crystal  space group  case  theory  remark  result
wurtzite AlN  P63mc  Zr on Al's site next to Zr on Al's site, charge +1, spin 1/2, about Cs symmetry, nucleus: Al with 4 N at 1.86 to 1.90 Å, 3.15 Å from the atom with the most spin, mean of 2 alike  DD-PBE0 on HSE06 geometries  -  e²qQ/h of ²⁷Al -3.89 MHz; N↑ − N↓ in the atom's Voronoi cell 0.004 electrons
corundum (Al2O3)  -  pair made of Al-site Ca and O-site F, charge +2, spin 1, about C1 symmetry, nucleus: Al with 6 O at 1.80 to 2.13 Å, 6.47 Å from the atom with the most spin  PBEsol on HSE06 geometries  -  e²qQ/h of ²⁷Al -6.76 MHz; N↑ − N↓ in the atom's Voronoi cell -0.002 electrons
ordered Hf0.5Zr0.5O2  Pc  pair made of Hf-site Al and Zr-site La, polar orthorhombic phase, Hf and Zr in alternate (001) planes, charge -1, spin 1/2, about C1 symmetry, nucleus: Al with 5 O at 1.84 to 1.98 Å, part of the defect, 1.87 Å from the atom with the most spin  r2SCAN on HSE06 geometries  this charge is never the stable one  e²qQ/h of ²⁷Al 3.09 MHz; N↑ − N↓ in the atom's Voronoi cell -0.005 electrons
cubic Y2O3  Ia-3  Y-site Al, charge +1, spin 1/2, on the Y site with 6 O at a mean 2.28 Å, about C1 symmetry, nucleus: Al with 4 O at 1.82 to 1.88 Å, part of the defect, 2.89 Å from the atom with the most spin  DFT-HSE06  -  e²qQ/h of ²⁷Al 3.60 MHz; ηQ 0.66; N↑ − N↓ in the atom's Voronoi cell -0.006 electrons; s-projected spin magnetization within the atom's PAW sphere -0.001 electrons; integrated p spin density inside the atomic PAW sphere -0.002 electrons; integrated d spin density inside the atomic PAW sphere -0.001 electrons